Computed values

YScSi₂O₇ (space group C2, monoclinic) by DFT-PBEsol => formation enthalpy -3.31 eV/atom
VFe₂Be (space group Fm3̄m, cubic) by TPSS => formation enthalpy -0.24 eV/atom
TaNb2N3 (space group Cmcm), Cmcm order with 33% unlike pairs by DFT (LDA) (remark: doubtful: it includes the strain energy of another functional's geometry) => formation enthalpy -1.53 eV/atom
SnHgZnTe₃ (space group Cm, monoclinic) by DFT-PBEsol => formation enthalpy -0.15 eV/atom
stannite-type copper zinc germanium sulfide by rev-vdW-DF2 => formation enthalpy -0.55 eV/atom
VTiNbO6 (space group Cm) by DFT (r2SCAN) (remark: doubtful: it includes the strain energy of another functional's geometry) => formation enthalpy -2.96 eV/atom
MnCl₂ (manganese(II) chloride) (space group P3̄m1, trigonal) by PBE+D2 (remark: not the ground state) => formation enthalpy -1.15 eV/atom; vs lab value: MnCl2 (CdI2 type): formation enthalpy = -481 kJ/mol
CaTaCo₅Ni₅ (space group Cmm2, orthorhombic) by DFT-PBE (remark: doubtful: it includes the strain energy of another functional's geometry) => formation enthalpy 0.10 eV/atom
LiCaTl₂ (space group F4̄3m, cubic) by PET-MAD-S 1.6 (machine-learned potential) => formation enthalpy -0.27 eV/atom
ordered W₀.₇₅Mo₀.₂₅C (space group Amm2, orthorhombic) by RPBE => formation enthalpy -0.19 eV/atom
Na₅Pb₂O₆ (space group P3̄1m, trigonal) by DFT (LDA) => formation enthalpy -1.37 eV/atom
CrFe₃O₆ (space group R3, rhombohedral) by PBE+U => formation enthalpy -1.87 eV/atom
ordered MoS₀.₅Se₁.₅ (space group P3m1, trigonal) by rev-vdW-DF2 => formation enthalpy -0.75 eV/atom
GeSiO4 (space group I41md) by DFT (LDA) (remark: doubtful: it includes the strain energy of another functional's geometry) => formation enthalpy -2.53 eV/atom
Be₄ReGa (space group F4̄3m, cubic) by DFT-PBE => formation enthalpy -0.07 eV/atom
BaCo₂P₂ (space group I4/mmm, tetragonal) by DFT-PBEsol => formation enthalpy -0.89 eV/atom
phenacite-type germanium nitride by DFT-PBE => formation enthalpy 0.00 eV/atom; vs lab value: Ge3N4 (phase not stated): formation enthalpy = -15.1 kcal/mol (298 K)
ordered Cd₀.₅Zn₀.₅Se (space group P6₃mc, hexagonal) by MACE-MPA-0+D3(BJ) (machine-learned potential) => formation enthalpy -0.61 eV/atom
Mo₂Ag₂Cu (space group I4mm, tetragonal) by DFT-PBE => formation enthalpy 0.40 eV/atom
VFeBi (space group F4̄3m, cubic) by PET-OMat-S (machine-learned potential) => formation enthalpy 0.24 eV/atom
ordered Sn₀.₂₅Si₀.₇₅ (space group Fmm2, orthorhombic) by optB88-vdW => formation enthalpy 0.21 eV/atom
HfMoN₂ (space group P6̄m2, hexagonal) by LAK => formation enthalpy -0.96 eV/atom
hexagonal pentatantalum trisilicide (space group P6₃/mcm, hexagonal) by PET-OMat-S (machine-learned potential) => formation enthalpy -0.52 eV/atom; vs lab value: Ta5Si3 (I4/mcm): formation enthalpy = -76 kcal/mol (298 K)
ordered Sc₀.₆Al₀.₄N (space group C2/m, monoclinic) by PET-OMAD-S (machine-learned potential) => formation enthalpy -1.70 eV/atom
HfTaB₂ (space group P4/mmm, tetragonal) by rev-vdW-DF2 => formation enthalpy -0.68 eV/atom
Rb₂SrBaBr₆ (space group P2₁/c, monoclinic) by SevenNet-0 (machine-learned potential) => formation enthalpy -2.13 eV/atom
MgGeNAs (space group P3m1) by DFT-PBE => formation enthalpy -0.32 eV/atom
GeTiO4 (space group P21) by DFT (r2SCAN) (remark: doubtful: it includes the strain energy of another functional's geometry) => formation enthalpy -2.45 eV/atom
Ga5AlN3Sb3 (space group Pm) by DFT (LDA) (remark: doubtful: it includes the strain energy of another functional's geometry) => formation enthalpy -0.12 eV/atom
Zr₃WGe₃Si₅ (space group P2, monoclinic) by PET-OMAD-S (machine-learned potential) => formation enthalpy -0.51 eV/atom
Co₃Pt₂Si₁₀ (space group C2/m, monoclinic) by MACE-MPA-0 (machine-learned potential) => formation enthalpy -0.46 eV/atom
SnMoS₄, atomically thin sheet by DFT-PBEsol => formation enthalpy -0.38 eV/atom